ZnO(0001) (wurtzite, hydroxylated, 5.6 bridging OH/nm²), Si atom (in C3H9Si; bonded to 3 C, and to O of the surface) of the adsorbed product of the step O-H* + SiMe3(NMe2) → O-SiMe3* + HNMe2, adsorbed at a surface density of 0.92 × 10¹⁴ per cm² by HSE06 ΔSCF on r2SCAN+rVV10 geometries (remark: its lab check passed, but had no case like this; the slab has an unscreened polarization field; the slab's own field lowers the top's lines by roughly 0.2 eV against the substrate's; the product may have lower forms) -> Si 2p3/2 core-electron binding energy (CEBE) from the adsorbate-free substrate's vacuum level on a scale anchored to one measured line 104.23 eV
alpha-cristobalite SiO2(101) with mixed OSiMe3/OH termination (2.4 and 2.4 groups/nm², respectively), band of the rock of CH3 bonded to Si (mixed with the antisymmetric Si-C stretch of CH3 bonded to Si; skeletal bend at Si bonded to three C and O; the 2nd highest in wavenumber of 3 such; 8 modes per cell), computational cell 1.6 nm² in area by PBEsol (remark: not checked against measurements; one of several forms of this termination) -> absolute IR intensity A per cell (E-field perpendicular to the surface) 6.4 km/mol